[r²SCAN+rVV10] CF2 adsorbed on fluorinated hexagonal La2O3(0001), with 15.0 F per nm², coverage 0.83 per nm², intact (remark: one of several forms of this termination; the surface is metastable, as it has a lower form): shortest bond from adsorbate C to surface La = 2.89 Å, largest change in C-F bond length on adsorption = -0.015 Å